First-principles data

BEEF-vdW run on IrCo5Ni4 in P3m1 finished: enthalpy of formation = 0.0 eV atom⁻¹
SCAN+rVV10 run on VRuAg2(100) in P4/nmm, 8.8 Å film finished: electron work function = 4.3 eV
r2SCAN+D3(BJ) run on Nb5Te in C2/m, I substituting for Te, 1 in 4 finished: DOS within ~0.4 eV of E_F = 0.704 states/eV per atom
r²SCAN run on rock-salt GaN in Fm-3m, W substituting for Ga, 1 in 16 (remark: doubtful) finished: total spin magnetic moment of the cell = 2.938 μB